[HSE06 + SOC] potassium gold(III) chloride (P21/c), p-type conduction: Seebeck coefficient at 900 K and a carrier concentration of 1e+18 cm⁻³ = 768 uV/K, Seebeck coefficient at 900 K and a carrier concentration of 1e+19 cm⁻³ = 569 uV/K, Seebeck coefficient at 900 K and a carrier concentration of 1e+20 cm⁻³ = 371 uV/K, Seebeck coefficient at 900 K and a carrier concentration of 1e+21 cm⁻³ = 176 uV/K
[r2SCAN + SOC] YBi2O4Br (P4/mmm), holes: Seebeck coefficient at 900 K and a carrier concentration of 1e+18 cm⁻³ = 745 uV/K, Seebeck coefficient at 900 K and a carrier concentration of 1e+19 cm⁻³ = 547 uV/K, Seebeck coefficient at 900 K and a carrier concentration of 1e+20 cm⁻³ = 351 uV/K, Seebeck coefficient at 900 K and a carrier concentration of 1e+21 cm⁻³ = 168 uV/K